DFT results

At the HSE06 level, the (100) surface of scandium zirconium titanium phosphide (ScZrTi₂P₂) in #107 (5.5 Å thick film) shows a WF of 3.55 eV.

According to optB88-vdW, Cd substituting for Zn (site 2 of 2) in Zn3Sn2O7 in Cmc21 (1 in 12) (remark: doubtful: it includes the strain energy of another functional's geometry) has a ΔE_sub of 0.91 eV.

At the PBEsol+DMFT level, hafnium manganese arsenide (HfMn₄As₂) in #136 shows a largest persistent d-electron local moment in the paramagnet of 0.700 Bohr magnetons, a maximum instantaneous local moment of a d shell of 2.114 Bohr magnetons and a QP mass enhancement of 1.835.

According to HSEsol, the (111) surface of iridium silicide (Ir₂Si) in #225 (12.9 Å thick film) has a WF of 5.47 eV.

According to LDA, Ba substituting for K in K3B6O10Cl in R3m (1 in 9) has a computed width of the largest electronic gap close to EF of 4.356 eV and a computed energy separation between the highest filled and lowest empty states of 0.516 eV.

At the PBEsol level, Mn substituting for Cr in RbMgCrF6 in P312 (1 in 6) shows a ΔE_sub of 1.16 eV.

At the r²SCAN+D3(BJ) level, the (100) surface of TiVO4 in I41md (9.7 Å film) shows a WF of 5.58 eV.

At the PBEsol level, the V-Ir-Rh-Co compound VIrRhCo in #10 shows a Debye temperature derived from elastic moduli of 532.2 K.